DFT results

DFT-PBEsol gives a neutral Ag vacancy defect in Zr5AgSn3 (P63/mcm) (36-atom supercell, referenced to the pure elements) a formation enthalpy of 0.5 eV.